Simulation summary

Crystal & Space group & Theory & Lattice parameter a [Å] & Lattice parameter b [Å] & Lattice parameter c [Å] \\
\hline
Ca2 Co3 Na1 O6 & Fmmm, no. 69 & PBE+U & 8.491 & 10.63 & 13.04 \\